Simulation summary

[DD-PBE0 on HSE06 geometries] wurtzite AlN (P63mc), vacancy of Al next to a vacancy of N, charge +3, spin 3/2, about Cs symmetry, nucleus: Al with 4 N at 1.87 to 1.90 Å, 1.9 Å from the atom with the most spin, mean of 2 alike (remark: a state with opposed spins is lower; the ground state is unsure; the isotropic part lacks core polarization): isotropic ²⁷Al hyperfine coupling a = -8.75 MHz, axial ²⁷Al hyperfine coupling b (A∥ = a + 2b) = 0.52 MHz
[PBEsol on HSE06 geometries] corundum (Al2O3), nitrogen-nitrogen pair (N_O–N_O), charge -1, spin 1/2, about C1 symmetry, nucleus: Al with 2 N at 1.84 to 1.99 Å and 4 O at 1.87 to 2.09 Å, 1.99 Å from the atom with the most spin (remark: the isotropic part lacks core polarization): isotropic ²⁷Al hyperfine coupling a = -18.3 MHz, axial ²⁷Al hyperfine coupling b (A∥ = a + 2b) = 1.94 MHz